{"formula": "gaseous PhCOOH⁻", "case": "doublet, anion of: benzoic acid", "xc": "ωB97X-D3(BJ)", "Hirshfeld spin density on the OH group": 0.03, "lowest Hirshfeld spin population on one C atom that bears no H": 0.13, "highest Hirshfeld spin population on one C atom that bears no H": 0.17, "spin population (Hirshfeld) on the O atom with no O–H bond": 0.14, "lowest integrated Hirshfeld spin density on a single CH group": -0.01, "maximum Hirshfeld spin population on a single CH group": 0.25}
{"formula": "gaseous FSO3H⁺", "case": "doublet, cation of: fluorosulfonic acid", "xc": "ωB97X-D3(BJ)", "Hirshfeld spin density on the OH group": 0.03, "Hirshfeld spin population on each O atom that bears no H": 0.48}